Simulation summary

Task: estimate the SevenNet-l3i5 (machine-learned potential) result for Cr₂MnV (F-43m).
Answer: energy of formation -0.2 eV/atom

Q: What does SevenNet-l3i5 (machine-learned potential) give for SrCaSe4 (P4/nbm)?
A: The energy of formation is -1.3 eV/atom.

Task: estimate the HSE06 hybrid DFT result for Cs2Mg2Zn6As5P (Fmm2) (remark: doubtful: it includes the strain energy of another functional's geometry).
Answer: energy of formation -0.5 eV/atom

Task: estimate the r2SCAN meta-GGA result for Al₂GaGeLa₂ (P-6m2).
Answer: energy of formation -0.8 eV/atom

Q: What does DFT (PBEsol) give for Ba3SrAg (Pm-3m)?
A: The energy of formation is 0.0 eV/atom.

Task: estimate the r²SCAN+SOC result for SSiY₂ (I4₁/amd).
Answer: energy of formation -1.6 eV/atom

Q: What does DFT (PBEsol) give for SiTi₂ (P-62m)?
A: The energy of formation is -0.7 eV/atom.

Q: What does DFT (PBEsol) give for La₆O₆SSe (R3)?
A: The energy of formation is -3.1 eV/atom.

Task: estimate the PET-OMat-S (machine-learned potential) result for AsSb₃Sc₆Se₂ (C2/m).
Answer: energy of formation -1.2 eV/atom

Q: What does vdW-DF3-opt2 give for Ba₂La₆S₅Te₃ (Imm2) (remark: doubtful: it includes the strain energy of another functional's geometry)?
A: The energy of formation is -2.0 eV/atom.

Task: estimate the DFT-LDA result for Ag₄Cl₆LiNa (Cmmm).
Answer: energy of formation -1.0 eV/atom

Q: What does optPBE-vdW give for HfTi3Se8 (P-3m1)?
A: The energy of formation is -1.2 eV/atom.

Task: estimate the r2SCAN meta-GGA result for CoCu₂ (P-6m2).
Answer: energy of formation 0.1 eV/atom

Q: What does r2SCAN meta-GGA give for AgAu₅Ti₄ (Cmmm) (remark: doubtful: the cells may be in different spin or electronic states, so their differences needn't come from the stated change)?
A: The energy of formation is -0.3 eV/atom.

Q: What does r2SCAN meta-GGA give for Se₈Si₃Sn (C2)?
A: The energy of formation is -0.5 eV/atom.

Task: estimate the DFT (PBEsol) result for Ag6SiSO8 (I41/amd).
Answer: energy of formation -1.0 eV/atom

Q: What does r2SCAN meta-GGA give for a 2D sheet of NbSe₄Zr (P2/m) (1 ML) (remark: doubtful: it includes the strain energy of another functional's geometry)?
A: The energy of formation is -1.2 eV/atom.

Task: estimate the r2SCAN meta-GGA result for As₃Ba₄Sb (P1).
Answer: energy of formation -1.2 eV/atom

Task: estimate the r2SCAN meta-GGA result for OS₂Sr (Aea2).
Answer: energy of formation -1.2 eV/atom

Task: estimate the mBEEF result for tetragonal AgCl₂Cs (remark: doubtful: it includes the strain energy of another functional's geometry).
Answer: energy of formation -1.5 eV/atom

Task: estimate the r²SCAN+D4 result for BiOSbSr₄ (Cmcm) (remark: doubtful: it includes the strain energy of another functional's geometry).
Answer: energy of formation -1.8 eV/atom

Q: What does r²SCAN+D3(BJ) give for GeSSe₇Sn₃ (Cm)?
A: The energy of formation is -0.4 eV/atom.

Task: estimate the r2SCAN meta-GGA result for Bi₂HgSn (Fm-3m).
Answer: energy of formation 0.2 eV/atom

Task: estimate the r2SCAN meta-GGA result for AsGa₄In₄P₇ (Cm).
Answer: energy of formation -0.4 eV/atom

Task: estimate the PET-OMat-S (machine-learned potential) result for SSe₄Sn₅ (C2/m).
Answer: energy of formation -0.4 eV/atom

Q: What does rev-vdW-DF2 give for TaS2H (R3m)?
A: The energy of formation is -1.0 eV/atom.

Q: What does WC give for Lu2Rh5B4 (Fmmm) (remark: doubtful: it includes the strain energy of another functional's geometry)?
A: The energy of formation is -0.7 eV/atom.

Task: estimate the PET-OMAD-S (machine-learned potential) result for AlHf₄P (P4/mcc).
Answer: energy of formation -0.7 eV/atom

Q: What does PET-OMAD-S (machine-learned potential) give for Ca₂Sr₅ (C2/c)?
A: The energy of formation is 0.0 eV/atom.

Q: What does r2SCAN meta-GGA give for MoNbTiZn (P4mm)?
A: The energy of formation is -0.2 eV/atom.

Q: What does HSE06+D3(BJ) give for Hf₂Se₆Ta (R-3) (remark: doubtful: it includes the strain energy of another functional's geometry)?
A: The energy of formation is -1.3 eV/atom.

Task: estimate the SevenNet-l3i5 (machine-learned potential) result for Nb₃O₁₄SbSr₄ (Cm).
Answer: energy of formation -2.7 eV/atom